DFT results

crystal & symmetry & case & theory & remark & result \\
\hline
non-crystalline In$_{2}$O$_{3}$ & - & In atom (neighbours O at 2.15, 2.20, 2.26, 2.32 and 2.38 Å; H at 1.80 Å; nearest metal In at 3.33 Å; 1.8 Å from the defect) at an O vacancy holding one H (charge +1; as H on metal; the missing O was bonded to 4 In; nearest metals In at 2.0 Å, In at 2.4 Å, In at 2.5 Å, In at 2.6 Å and In at 3.4 Å) & DFT-r2SCAN & such values missed their lab check, which had only other elements; a learned potential made the glass & nuclear quadrupole interaction constant C_Q(¹¹⁵In) -330 MHz; η$_{Q}$ 0.57 \\
clean (100) surface of germanium with p(2×2) ordering of buckled dimers & - & Cl atom (bonded to Al, and to Ge of the surface) of intact adsorbed AlMe2Cl, 0.78 nm⁻² coverage & HSE06 ΔSCF on r²SCAN+rVV10 geometries & not checked against measurements; at best metastable, as a reacted form is lower & gas-phase-referenced Cl 2p3/2 CLS (Me2AlCl, Cl bonded to Al) -1.56 eV \\
surface reaction Mo(PF$_{3}$)$_{5}$_ads → Mo(PF$_{3}$)$_{4}$_ads + PF$_{3}$_ads on Mo$_{5}$Si$_{3}$(110), Si termination & - & - & harmonic transition-state theory on RPBE//rev-vdW-DF2 & - & log10 of the forward rate coefficient in s⁻¹ at 200 °C 6.5; log10 of the forward rate coefficient in s⁻¹ at 300 °C 7.7; log10 of the forward rate coefficient in s⁻¹ at 400 °C 8.5; common logarithm of the rate constant of the back reaction in s⁻¹ per site, at 300 °C and unit coverages -4.4 \\
calcium-doped Hf$_{0.25}$Zr$_{0.75}$O$_{2}$ in the polar Pca2_1 phase, Ca on 3.12% of cation sites with compensating V_O on 1.56% of O sites & - & stress-free, single Zr$_{24}$Hf$_{7}$CaO$_{63}$ special quasirandom structure, collective polarization reversal through the nonpolar tetragonal intermediate & DFT-r2SCAN & the same calculation in r2SCAN+rVV10 missed its lab check; real films switch at far lower fields & forward-switching intrinsic E$_{c}$, from the steepest gradient of the energy–polarization path 9.1 MV/cm; E$_{c}$,int from the path's maximum slope, backward direction 7.0 MV/cm \\
otherwise clean (10$\bar{1}$0) surface of GaN subjected to +1.5% strain in the surface plane & - & reaction CH3* + H* → CH4(g) (recombinative desorption) at two bonded surface atoms (Ga-CH3 and N-H), slab model with a 1.35 nm² lateral cell & transition-state theory on rev-vdW-DF2//r²SCAN+rVV10 & r2SCAN+rVV10 missed its lab check on barriers & log₁₀ of the first-order rate constant for barrier crossing at 700 °C, in s⁻¹ 1.9; log₁₀ of the first-order rate constant for barrier crossing at 900 °C, in s⁻¹ 3.9; log₁₀ of the first-order rate constant for barrier crossing at 1100 °C, in s⁻¹ 5.3 \\
near-interfacial V_O defect with one H atom added, a-HfO$_{2}$ on a-Al$_{2}$O$_{3}$ & - & 0.9 Å into the a-HfO$_{2}$ from interface 1 & HISS & one site in one model; a metastable level in HSE06; the glass itself may hold the carrier; includes a wider rearrangement of the stack; the same calculation in HSE06 missed its lab check & (+1/0) charge transition level above the a-HfO$_{2}$ VBM 5.61 eV \\
rutile (titanium dioxide) & - & Al-H pair (Al$_\text{Ti}$–H$_\text{i}$), charge 0, C1 symmetry, local vibrational mode: the 2nd highest of 2, a bend or wag of H across its bond to O & DFT-r2SCAN & the perfect host has unstable modes in r2SCAN & harmonic wavenumber shift Δν for ¹⁸O-for-¹⁶O substitution at one oxygen atom 0.98 Å from the defect's hydrogen -1.7 1/cm \\
reaction HCOOH* → HCOO* + H* on Ru(10$\bar{1}$5) precovered with 1.2 DMPD per nm² & - & 1.69 nm² cell, dmpd: 2,4-dimethylpentadienyl & RPBE//rev-vdW-DF2 & any barrier to entering the layer is left out & apparent activation energy relative to the gas-phase reactant -0.22 eV \\
the reaction Si2H6* → 2 SiH3* on Si-terminated Mo3Si(110) precovered with 5.9 I per nm² & - & 1.35 nm² cell & r²SCAN+rVV10//rev-vdW-DF2 & not checked against measurements; it may split as it lands; an adsorbed state may be short-lived & reaction energy with each species adsorbed separately 0.64 eV \\
lone Pt adatom at a square-microfaceted A step on Ir(111) & - & - & transition-state theory on r²SCAN+rVV10 & this method missed its lab check on barriers; the prefactor is assumed, and may be tenfold off & k$_{ex}$,down per path (T = 25 °C) 0.52 s⁻¹; k$_{ex}$,down per path (T = 100 °C) 170 s⁻¹; k$_{ex}$,down per path (T = 250 °C) 130000 s⁻¹; k$_{ex}$,down per path (T = 400 °C) 4.9e+06 s⁻¹ \\
monoclinic zirconia & - & Al-H pair (Al$_\text{Zr}$–H$_\text{i}$), charge -1, spin 1/2, about C1 symmetry, nucleus: Zr with 7 O at 2.08 to 2.41 Å, with the most spin & DD-PBE0 on HSE06 geometries & hardly checked against measurements for such a metal; this charge is never the stable one; much of the isotropic part may be the PAW potential's error; the isotropic part is numerically unsure by about 3 MHz; the orbital term is left out, and may be large; the isotropic part lacks core polarization & isotropic component of the ⁹¹Zr hyperfine tensor 69.6 MHz \\
niobium trialuminide (NbAl$_{3}$) & I4/mmm, No. 139 & Sb on the Nb site, chemical-potential range limited by precipitation of the pure elements or by vacancies forming spontaneously, without other compounds as competing phases & RPBE on r²SCAN geometries & not checked against measurements & dissolution energy of Sb from bulk Sb (Nb-rich) 4.85 eV; dissolution energy of Sb from bulk Sb (Al-rich) 3.18 eV \\
a-InGaZnO$_{4}$ (6.9 OH/nm²) & - & band of the O-H stretch of hydrogen-bonded OH bonded to Ga (one mode per cell) at the reacting site after the step O-H* + O-AlMe2* → (O)2AlMe* + CH4 (earlier: AlMe3 monomer binds at O-H and loses Me as CH4), computational cell 1.2 nm² in area & rev-vdW-DF2 & such values missed their lab check in r2SCAN+rVV10; one small patch, and a learned potential made the glass; the product may have lower forms & vibrational frequency in the harmonic approximation 3671 1/cm \\
wurtzite Zn$_{0.67}$Mg$_{0.33}$O(0001) capacitor with short-circuited Au(111) electrodes & - & monodomain ferroelectric 8 cation layers thick, fcc Au strained to be commensurate with it, less abundant cation ordered into zigzag chains, sharp interfaces & RPBE on r²SCAN+rVV10 geometries & the same calculation in HSE06 missed its lab check; an electrode reconstructed & electron barrier height for polarization directed away from the interface 0.94 eV; electron barrier height for polarization directed toward the interface 0.41 eV; E$_{F}$ − E$_{V}$ at the interface that the polarisation points away from 0.91 eV; hole Schottky barrier height with polarization pointing toward the interface 1.45 eV \\
carbon (C) & Fd$\bar{3}$m, No. 227 & Mg-O pair (Mg$_\text{C}$–O$_\text{C}$), most favourable atomic arrangement for each defect charge & DFT-r2SCAN & the spin is unsure & acceptor ionization energy (0/−) 1.78 eV; d(E$_{T}$ − E$_{V}$)/dp, 0/-1 level 2 meV/GPa; pressure coefficient of the (0/-1) transition level relative to the conduction band, as depth below the CBM 3 meV/GPa \\
amorphous SiO$_{2}$ film surface carrying 4.1 fluorine atoms per nm² & - & etch step (*O)SiF3 + CF3(g) → *O• + SiF3(CF3)(g) (CF3• breaking the last Si-O back bond, from the Si side; once the site has reacted with 1 HF), 1.45 nm² cell, Si site starting with 1.56, 1.56 and 1.57 Å bonds to F and one 1.60 Å bond to O & HSE06-D3(BJ)//r²SCAN+rVV10 with a ωB97M-V cluster correction & r2SCAN+rVV10 missed its lab check on barriers; one patch of a glass that a learned potential made; one site of one small amorphous model; semilocal DFT tends to lower or remove radicals' barriers; the surface is metastable, as it has a lower form & forward activation barrier starting from the adsorbed reactant 2.85 eV; transition-state energy vs. reactants at infinite separation 2.59 eV; barrier for the reverse step, starting from the adsorbed products 0.30 eV; max_(i<j) (E$_{j}$ − E$_{i}$) along the reaction path, including desorption 2.88 eV \\
β-silicon nitride & - & C-C pair (C$_\text{Si}$–C$_\text{Si}$), M$_{tot}$ = 0 μ_B at q = -2, M$_{tot}$ = 1 μ_B at q = -3, metastable state at q = -2 & DFT-r2SCAN & it has rearranged away from the named sites; one charge is never the lowest (negative U); this method missed its lab check & (2−/3−) triple acceptor level above the valence band 2.57 eV; (2−/3−) triple acceptor level below the conduction band 2.41 eV \\
gaseous HfI3 & - & 10 Pa in 100 Pa N$_{2}$ & unimolecular rate theory on r²SCAN-D4//PBE0-D3(BJ) & the same calculation in ωB97M-V missed its lab check on main-group rates & common logarithm of the upper bound to the total one-step unimolecular thermal decomposition rate in s⁻¹ at 100 °C -36.6; common logarithm of the upper bound to the total one-step unimolecular thermal decomposition rate in s⁻¹ at 200 °C -26.2; common logarithm of the upper bound to the total one-step unimolecular thermal decomposition rate in s⁻¹ at 300 °C -19.5; common logarithm of the upper bound to the total one-step unimolecular thermal decomposition rate in s⁻¹ at 400 °C -14.9 \\
a-HfO$_{2}$ (6.7 OH/nm²) & - & band of the bend of OH bonded to two Hf (mixed with the antisymmetric Hf-O stretch of OH bonded to two Hf; the 5th highest in wavenumber of 5 such; one mode per cell) at the reacting site before the step O-HfCl3* + H2O → O-HfCl2(OH)* + HCl (earlier: HfCl4 binds at O-H and loses Cl as HCl), computational cell 1.2 nm² in area & r²SCAN+rVV10 & such values missed their lab check in r2SCAN+rVV10; one small patch, and a learned potential made the glass & vibrational frequency in the harmonic approximation 604 1/cm \\
AlTiN$_{2}$ & I4$_{1}$/amd, No. 141 & migration of the He interstitial, parallel to [001], where diffusion is fastest & r²SCAN+rVV10 + harmonic transition-state theory on rescaled r²SCAN geometries and vibrations & not checked against measurements; most of the impurity would be trapped at vacancies, so a measured diffusivity would be lower & log10 of the diffusion coefficient in m²/s at 100 °C -10.0; log10 of the diffusion coefficient in m²/s at 400 °C -8.5; log10 of the diffusion coefficient in m²/s at 800 °C -7.8; diffusion activation energy Q (from the slope of the Arrhenius plot at 400 °C) 0.25 eV; log₁₀[D₀/(m² s⁻¹)] at 400 °C -6.7 \\
zirconium carbide (ZrC) & Fm$\bar{3}$m, No. 225 & Pd on the C site & DFT-r2SCAN & - & Pd Bader charge -1.24 e; local magnetic moment on Pd 0 μ_B; V$_{rel}$ 14.7 Å3; shortest palladium-zirconium distance 2.56 angstrom \\
cubic strontium titanate & - & Au at an interstitial site & DD-RSH-CAM & this charge state isn't settled & nearest-neighbour Au–O distance, charge state +3 1.96 angstrom; nearest-neighbour Au–O distance, charge state +1 2.02 angstrom \\
oxygen vacancy near the a-ZrO$_{2}$/a-SiO$_{2}$ interface & - & 0.3 Å into the a-ZrO$_{2}$ from interface 1 & DFT-HSE06 & one site in one model; shallow levels aren't counted; a lower structure may be missing & preferred charge state for a Fermi level at the valence band top of amorphous ZrO$_{2}$ 2 e; q(E$_{F}$ = E$_{CBM}$), a-ZrO$_{2}$ -2 e \\
Cu-for-Al substitution at the NiAl(110)‖bcc-Ta(110) coincidence interface & - & Al-site substitution (most open site), one solute atom every 0.70 nm², 2:3 lattice match of surface cells, rotated 0°, Ta under 0.1% and 0.1% strain & DFT-r2SCAN & not checked against measurements; an idealized interface, with no sites tried inside the Ta & segregation energy relative to a substitutional site in bulk NiAl (negative = favorable segregation) -0.10 eV \\